First-principles data

compound & space group & system & theory & remark & result \\
\hline
RuO$_{4}$ adsorbed on α-cristobalite SiO$_{2}$(101) with 4.9 × 10¹⁴ single silanols per cm² & - & non-dissociative adsorption, θ = 0.61 nm⁻² & r2SCAN+rVV10 & - & shortest H-bond distance r(H···O), surface-donated 2.13 angstrom; largest Ru-O bond length change upon adsorption 0.008 angstrom \\
2H-tungsten disulfide & P6$_{3}$/mmc, hexagonal & vacant S site complexed with a Cl substitutional on S ($\mathrm{Va_{S}}$–$\mathrm{Cl_{S}}$), 2H, expt. lattice, -1 charge state & r2SCAN meta-GGA & such values missed their lab check, which had only other elements & initial-state W 4f BE shift vs. pristine bulk (one atom, 3.7 Å from defect center) -0.49 eV \\
cubic scandium trialuminide (Al$_{3}$Sc) & Pm-3m, cubic & P substitutional on Al ($\mathrm{P_{Al}}$) & LAK + defect scattering theory & not checked against measurements & Δρ$_{0}$/c in the dilute limit 6.90 μΩ cm per at.% \\
amorphous WO3 with 4.1 OH per nm² (a model of tungsten's native oxide) & - & reaction Hf(NMe2)4 → HfC8H24N4(H2)* (in which the surface's O-H bond parts, with what it took from the surface in brackets; Hf(NMe2)4 = tetrakis(dimethylamido)hafnium), 1.46 nm² cell, gas at 10 Pa & transition-state theory on r2SCAN+rVV10 & this method missed its lab check on sticking probabilities; no saddle was found; one patch of a glass that a learned potential made & log10 of the forward turnover frequency in s⁻¹ at 250 °C, neglecting the reverse reaction 4.1 \\